We ran r2SCAN on Al and Ti on each other's sites in TiAl2 (I41/amd) (charge: 0) and found that its antisite pair formation energy (nearby sites) is 1.73 eV. When RbAuPo2 (P4/mbm) is calculated with r2SCAN+rVV10, the unsigned quadrupole coupling constant (QCC) of Au is 318 MHz and the highest pure quadrupole resonance frequency of gold is 161 MHz.